ZnEt2 adsorbed on fluorinated monoclinic HfO2(-111), with 18.3 F per nm², molecular adsorption, coverage 0.76 nm⁻² by r²SCAN+rVV10 (remark: not checked against measurements; the surface is metastable, as it has a lower form; a bond of the surface opens) => electronic adsorption energy ΔE_ads, exothermic negative -0.66 eV
B2H6 adsorbed on Si(110), with one H on each top Si atom, coverage 0.80 per nm², intact by r²SCAN+rVV10 (remark: not checked against measurements) => electronic adsorption energy ΔE_ads, exothermic negative -0.18 eV
C2H2 adsorbed on Mo(321) by RPBE//rev-vdW-DF2 (remark: the same calculation in rev-vdW-DF2 missed its lab check) => adsorbate binding energy (negative = attractive) -3.15 eV, ΔE_form (ref. CH4(g) and H2(g)) 1.38 eV
SiH4 adsorbed on the clean, buckled-dimer Ge(100)-p(2×2) surface, molecular adsorption, coverage 0.78 nm⁻² by RPBE-D3//r²SCAN+rVV10 (remark: the same calculation in r2SCAN+rVV10 missed its lab check) => electronic adsorption energy ΔE_ads, exothermic negative -0.19 eV
surface-bound PH3 on aluminum-terminated RuAl(100) by rev-vdW-DF2 (remark: this method missed its lab check) => adsorbate binding energy (negative = attractive) -0.71 eV
W(NtBu)2(NMe2)2 adsorbed on bare NiSi(010), in the setting Pnma, whose b is the shortest axis, molecular adsorption, coverage 0.44 nm⁻² by vdW-DF2 (remark: not checked against measurements; partly dissociated, with a bond stretched by over 18%; the thin slab distorts; the surface is metastable, as it has a lower form) => electronic adsorption energy ΔE_ads, exothermic negative -1.20 eV
WF6 adsorbed on the (0001) face of β-Si3N4 carrying 6.0 × 10¹⁴ cm⁻² NH2 and 6.0 × 10¹⁴ cm⁻² NH, molecular adsorption, coverage 0.67 nm⁻² by rev-vdW-DF2//r²SCAN+rVV10 (remark: not checked against measurements) => electronic adsorption energy ΔE_ads, exothermic negative -0.77 eV
GaMe3 adsorbed on hydroxylated bixbyite Y2O3(111), with 3.1 bridging OH per nm², molecular adsorption, coverage 0.52 nm⁻² by r²SCAN+rVV10 (remark: not checked against measurements) => electronic adsorption energy ΔE_ads, exothermic negative -2.02 eV
AlMe3 adsorbed on bare C54-TiSi2(001), molecular adsorption, coverage 0.64 nm⁻² by RPA@PBEsol//r²SCAN+rVV10 (remark: not checked against measurements; the thin slab distorts; counts from the monomer, though the vapour can be largely dimers; the surface is metastable, as it has a lower form; a bond of the surface opens) => electronic adsorption energy ΔE_ads, exothermic negative -1.33 eV
H2 bound to hydroxylated monoclinic ZrO2(-111), areal density of bridging OH 4.5/nm², molecular adsorption, coverage 0.75 nm⁻² by HSE06-D3//r²SCAN+rVV10 (remark: not checked against measurements) => electronic adsorption energy ΔE_ads, exothermic negative -0.19 eV
SiMe3(NMe2) adsorbed on amorphous SiO2 with 4.1 F per nm², molecular adsorption, coverage 0.69 nm⁻² by r²SCAN+rVV10 (remark: not checked against measurements; one small patch, and a learned potential made the glass; the surface is metastable, as it has a lower form) => electronic adsorption energy ΔE_ads, exothermic negative -0.66 eV
pyridine adsorbed on bare monoclinic WO3(001), coverage 0.92 per nm², intact by rev-vdW-DF2//r²SCAN+rVV10 => electronic adsorption energy ΔE_ads, exothermic negative -1.37 eV